Q: What does LDA give for Nb substituting for V in HfVF6 (Fm-3m) (1 in 4)?
A: The largest on-site spin moment is 2.519 μB.

Q: What does HSEsol give for the (1 1 0) surface of intermetallic Pt2Au (I4/mmm) (9.9 Å film)?
A: The calculated energy gap is 0.00 eV.

Q: What does PBEsol+DMFT give for intermetallic Co4Ni3 (P6_3/m)?
A: The maximum dynamically screened moment of a d shell in the paramagnetic state is 0.885 μB and the max. instantaneous d moment is 1.643 μB.

Task: estimate the PET-OMAD-S (machine-learned potential) result for a neutral As vacancy in La6As2P3S (C2/m) (36-atom cell, from the pure elements).
Answer: formation enthalpy 2.56 eV